| Compound | Symmetry | Case | Functional | Result |
|---|---|---|---|---|
| CuGaO2 | P3m1 | - | DFT-PBE | E_form -1.01 eV atom⁻¹ |
| P₂Rh₂Sr | I4/mmm, no. 139 | - | MS2 | electronic DOS in a window of about ±0.2 eV centered on the Fermi energy 0.439 states/eV per atom |
| MoSi₈W₃ | C2/m, no. 12 | +3% biaxial strain in the (010) plane | DFT-PBEsol | cell length a 9.307 Å; cell length b 8.965 Å; lattice parameter c 4.653 Å; volumetric mass density 8.602 g cm⁻³; avg. NN distance rNN 2.602 Å; d_min(Si–first shell) 2.600 Å |
| MoS₆Se₂W₃ | Imm2, no. 44 | - | DFT (LDA) | cell volume per atom 17.7 Å3/atom |
| As₂Ga₃P | P6₃mc, no. 186 | - | DFT-PBEsol | cell length a 3.936 Å; lattice parameter c 19.48 Å; volumetric mass density 4.956 g cm⁻³; avg. NN distance rNN 2.402 Å; d_min(P–first shell) 2.367 Å; largest P–ligand distance in the first coordination shell 2.393 Å |
| ZnHgSeTe | P3m1 | - | Stillinger-Weber (force field) | Hill shear modulus 20.72 GPa; VRH-averaged elastic modulus E 55.04 GPa; elastic modulus C11 78.54 GPa; elastic modulus C12 39.66 GPa; elastic modulus C13 38.27 GPa; elastic modulus C33 91.98 GPa |
| C15b Cu₄MgSn | - | +2% uniaxial strain along [110], other dimensions held | DFT (LDA) | electronic DOS in a window of about ±0.2 eV centered on the Fermi energy 0.150 states/eV per atom |
| MoO₈TaV | Cm, no. 8 | -3% biaxial strain in the (100) plane | DFT-r2SCAN | largest Mo–ligand distance in the first coordination shell 2.113 Å; ε⊥ (normal to the (100) plane) 2.333 % |
| GeO₄Si | I4̄, no. 82 | - | DFT-PBE | cell volume per atom 15.9 Å3/atom |
| α-SnCN₂H₅I₃ | Amm2, no. 38 | -1.5% uniaxial strain along [010] | HSE06@PBE | calculated minimum vertical band gap 1.246 eV |
| GeO₆Si₂ | C222, no. 21 | +2% biaxial strain in the (001) plane | DFT-r2SCAN | avg. in-plane stress (+ = tension) 2.458 GPa |
| AlInN₂Sn₄ | P6̄m2, no. 187 | - | DFT-r2SCAN | volumetric mass density 6.562 g cm⁻³; avg. NN distance rNN 2.586 Å; cell length a 3.297 Å; lattice parameter c 17.33 Å; ⟨d⟩ from the Sn site to its 3 NNs 2.474 Å |
| SSeTe₂W₂ | P3m1, no. 156 | +1.5% biaxial strain in the (0001) plane | r2SCAN+D3(BJ) | hole effective mass (harmonic mean over directions) 0.704 mₑ; total energy per atom referenced to zero strain 6.172 meV atom⁻¹; avg. in-plane stress (+ = tension) 2.962 GPa |
| CdGeSe₂ | P6̄m2, no. 187 | - | rVV10 | cell volume per atom 31.5 Å3/atom |
| Al₄AsP₃ | Amm2, no. 38 | - | DFT-r2SCAN | hole effective mass (harmonic mean over directions) 0.355 mₑ |
| GeHf₂O₈Sn | P2, no. 3 | - | DFT-PBEsol | conduction-band effective mass 0.49 mₑ |